* beta-silicon nitride, manganese-for-silicon substitution (MnSi), ground-state structure at each charge state q: HSE06 (remark: the supercell may bias an open shell's anisotropy; not checked against measurements) defect level E(-1/-2) − E_v, hydrostatic strain with ΔV/V₀ = -1.5% 3.012 eV, defect level E(-1/-2) − E_v, hydrostatic strain with ΔV/V₀ = +1.5% 2.811 eV, Fermi level above E_V at which the stable charge state changes between -1 and -2, with -2% biaxial strain in the (001) plane 3.110 eV, Fermi level above E_V at which the stable charge state changes between -1 and -2, with +2% biaxial strain in the (001) plane 2.690 eV, (-1/-2) charge transition level above the VBM at -1% strain under uniaxial stress along [100], most favorable defect orientation 2.944 eV, (-1/-2) charge transition level above the VBM at +1% strain under uniaxial stress along [100], most favorable defect orientation 2.878 eV
* bixbyite indium oxide (Ia-3, cubic), yttrium-for-indium substitution (YIn), ground-state structure at each charge state q: HSE06 (remark: the supercell may bias an open shell's anisotropy; not checked against measurements) defect level E(+1/0) − E_v, hydrostatic strain with ΔV/V₀ = -1.5% 0.136 eV, defect level E(+1/0) − E_v, hydrostatic strain with ΔV/V₀ = +1.5% 0.181 eV, ε(+1/0) − E_VBM at -2% (001) biaxial strain, lowest-energy orientation 0.215 eV, ε(+1/0) − E_VBM at +2% (001) biaxial strain, lowest-energy orientation 0.222 eV, (+1/0) charge transition level above the VBM at -1% strain under uniaxial stress along [110], most favorable defect orientation 0.188 eV, (+1/0) charge transition level above the VBM at +1% strain under uniaxial stress along [110], most favorable defect orientation 0.161 eV
* theta-Al2O3 (C2/m), N on O's site next to a vacancy of O, in its lowest form at each charge: HSE06 (remark: its two charges lie on unlike sites or axes; not checked against measurements) defect level E(+1/-1) − E_v, hydrostatic strain with ΔV/V₀ = -1.5% 3.965 eV, defect level E(+1/-1) − E_v, hydrostatic strain with ΔV/V₀ = +1.5% 3.996 eV, Fermi level above E_V at which the stable charge state changes between +1 and -1, with -2% biaxial strain in the (001) plane 4.022 eV, Fermi level above E_V at which the stable charge state changes between +1 and -1, with +2% biaxial strain in the (001) plane 3.972 eV, thermodynamic transition level ε(+1/-1) relative to the valence band maximum, uniaxial stress along [100] giving -1% strain 4.003 eV, thermodynamic transition level ε(+1/-1) relative to the valence band maximum, uniaxial stress along [100] giving +1% strain 3.960 eV
* diamond cubic silicon (Fd-3m, cubic), substitutional zinc (ZnSi), ground-state structure at each charge state q: HSE06 (remark: the spin is unsure) defect level E(0/-1) − E_v, hydrostatic strain with ΔV/V₀ = -1.5% 0.308 eV, defect level E(0/-1) − E_v, hydrostatic strain with ΔV/V₀ = +1.5% 0.322 eV, ε(0/-1) − E_VBM at -2% (001) biaxial strain, lowest-energy orientation 0.280 eV, ε(0/-1) − E_VBM at +2% (001) biaxial strain, lowest-energy orientation 0.158 eV, (0/-1) charge transition level above the VBM at -1% strain under uniaxial stress along [110], most favorable defect orientation 0.220 eV, (0/-1) charge transition level above the VBM at +1% strain under uniaxial stress along [110], most favorable defect orientation 0.304 eV